Task: estimate the r2SCAN result for CrPtTe2 [C2/m, no. 12].
Answer: G 23 GPa and E 60 GPa

Q: What does r2SCAN give for MoAg2K8S8 [Cc, no. 9]?
A: The G is 6 GPa and the E is 17 GPa.

Task: estimate the r2SCAN result for Ca3LaCo4N4 [P-42m].
Answer: G 52 GPa and E 135 GPa

Task: estimate the r2SCAN+rVV10 result for BrF5 [P2_1/c, no. 14].
Answer: G 8 GPa and E 20 GPa

Q: What does r2SCAN give for Al2CoMn [P4/mmm, no. 123]?
A: The G is 101 GPa and the E is 235 GPa.

Q: What does r2SCAN give for Mn2Ti4Mg [I4/mmm, no. 139]?
A: The G is 31 GPa and the E is 83 GPa.

Q: What does r2SCAN+U+rVV10 give for Mn2ZnTeO6 [R3, no. 146]?
A: The G is 51 GPa and the E is 137 GPa.

Q: What does r2SCAN give for CrTiTaS2 [I4mm]?
A: The G is 47 GPa and the E is 114 GPa.

Q: What does r2SCAN+rVV10 give for NiPt2CuGe4 [P2/m]?
A: The G is 53.2 GPa and the E is 143 GPa.

Task: estimate the r2SCAN+U result for Ni2SrO4 [P2_1/m, no. 11].
Answer: G 64 GPa and E 165 GPa

Task: estimate the r2SCAN result for NiMn2VTiZr [Cm, no. 8].
Answer: G 69 GPa and E 171 GPa

Q: What does r2SCAN give for PtFe3 [Fm-3m, no. 225]?
A: The G is 78 GPa and the E is 207 GPa.